Simulation summary

DFT-PBEsol run on NaIn2 (#194) finished: elastic constant C33 = 24.93 GPa, elastic constant C44 = 8.26 GPa, Drude plasma energy (mean over directions) = 5.765 eV, Drude plasma energy (in the basal plane) = 4.272 eV, Drude plasma energy (along c) = 7.950 eV, resistivity times mean free path, ρλ (mean over directions) = 14.75 10⁻¹⁶ Ω m²
rigid-ion Morse (force field) run on rutile tin dioxide, (001) in-plane biaxial strain of +2.25% finished: energy relative to the unstrained cell = 14.81 meV/atom, mean in-plane stress, positive in tension = 8.481 GPa
EAM (force field) run on D022 TiAl3 (I4/mmm) (remark: doubtful: it relaxed to a cell whose proportions differ from the given one's by over 8%) finished: volume = 17 Å³ per atom
DFT-r2SCAN run on Hf2TiC3 (P-3m1) finished: density of states within about 0.2 eV of the Fermi level = 0.126 states/eV per atom
DFT-PBE run on silicon diselenide (#92) finished: hole mass (harmonic mean over directions) = 0.611 m_e
r2SCAN+rVV10 run on hcp cadmium finished: density of states within about 0.2 eV of the Fermi level = 0.203 states/eV per atom, mean Fermi velocity = 15.06 10⁵ m/s
DFT-PBEsol run on KNa2Sb (Fm-3m), at 1.5 GPa finished: lattice constant a = 7.524 Å, density = 3.225 g/cm³, mean distance to the nearest neighbour = 3.258 Å, shortest distance from K to its first shell of neighbours = 3.258 Å, longest distance from K to its first shell of neighbours = 3.258 Å, change in volume = -6.196 % [experiment: KNa2Sb (Fm-3m) at ambient pressure: a = 7.727 Å (X-ray diffraction)]
PET-OMAD-S (machine-learned potential) run on LiLa3 (#221) finished: shear modulus (Hill average) = 9.48 GPa, Young's modulus (Hill average) = 25.00 GPa, Poisson's ratio (Hill average) = 0.319, longitudinal speed of sound in a polycrystal = 2.501 km/s, transverse speed of sound in a polycrystal = 1.288 km/s, elastic Debye temperature = 137.0 K
DFT-PBEsol run on AgAl (#164) finished: bulk modulus = 101 GPa
DFT-PBE run on RuIr (P-3m1) (remark: doubtful: it includes the strain energy of another functional's geometry) finished: formation energy = 0.0 eV per atom
LDA+SOC run on TiTaZrAl5 (P4/mmm) finished: density of states within about 0.2 eV of the Fermi level = 0.407 states/eV per atom
DFT (LDA) run on graphite (carbon) (#194), biaxially strained by +1.5% in the (0001) plane, cell otherwise fixed finished: calculated band gap = 0.0 eV [experiment: unstrained C (graphite, P63/mmc): band gap 0.0 eV (0 K)]